{"formula": "MoPt2-type VPt2", "case": "biaxially strained by -1.5% in the (010) plane", "xc": "r2SCAN meta-GGA", "lowest zone-center optical phonon frequency (negative if imaginary) [cm-1]": 108.2}
{"formula": "La2 Si1 Zn1", "sg": "Fm-3m", "xc": "optB88-vdW", "ΔH_f [eV per atom]": -0.49}
{"formula": "Cs2RbTlPd2S4", "sg": "Cm", "xc": "r2SCAN meta-GGA", "electron band mass [m_0]": 1.29}
{"formula": "Lu1 Na1 O2", "sg": "P63/mmc", "case": "uniaxial strain ε = +2% along [1-100]", "xc": "HSE06 hybrid DFT", "computed band gap E_g [eV]": 5.15}
{"formula": "ordered LiCl0.5Br0.5", "sg": "I-42d", "xc": "DFT (PBEsol)", "ε(0)": 4.7}
{"formula": "C2 Cu1 Na1", "sg": "P4/mmm", "xc": "DFT (PBEsol)", "remark": "doubtful", "m_h* (harmonic average over directions) [m_0]": 1.585}
{"formula": "Au1 O2 Sr1", "sg": "R-3m", "xc": "HSE03", "remark": "doubtful: the cell isn't fully relaxed", "computed band gap E_g [eV]": 0.00}
{"formula": "Ba1 I6 K1 Rb1 Sn1", "sg": "R3", "xc": "MACE-MPA-0 (machine-learned potential)", "ΔH_f [eV per atom]": -1.43}
{"formula": "Au1 V2", "sg": "C2/m", "case": "uniaxial strain ε = -1.6% along [001]", "xc": "optB86b-vdW", "DOS within ~0.2 eV of E_F [states/eV per atom]": 1.020}
{"formula": "CdHgSeTe", "sg": "Pm", "case": "-0.8% uniaxial strain along [001]", "xc": "N12", "lowest zone-center optical phonon frequency (negative if imaginary) [cm-1]": 22.23}
{"formula": "Na2BaSiSe4", "sg": "I-42m", "xc": "BLYP", "electron band mass [m_0]": 0.46}
{"formula": "Ag1 Cu1", "sg": "P-3m1", "xc": "DFT-LDA", "computed band gap E_g [eV]": 0.00}
{"formula": "cupric oxide (CuO)", "sg": "R3m", "xc": "HSE06 hybrid DFT", "computed band gap E_g [eV]": 0.00}
{"formula": "RbIrS2", "sg": "R3m", "xc": "DFT (PBEsol)", "computed direct band gap [eV]": 1.316}
{"formula": "Co1 Ge2 Ir1 Y1", "sg": "I-4m2", "xc": "DFT-LDA", "DOS within ~0.2 eV of E_F [states/eV per atom]": 0.476}
{"formula": "Ba1 N2 Ti1", "sg": "P4/nmm", "xc": "PET-OMAD-S (machine-learned potential)", "shear modulus (VRH average) [GPa]": 48.68, "Young's modulus E in the Hill approximation [GPa]": 126.7, "stiffness matrix element C11 [GPa]": 173.9, "stiffness matrix element C12 [GPa]": 135.2, "stiffness matrix element C13 [GPa]": 63.89, "stiffness matrix element C33 [GPa]": 128.9}